1. LiCrBr4 in P2/m: r2SCAN+U+rVV10 total magnetic moment per atom 0.0 Bohr magnetons per atom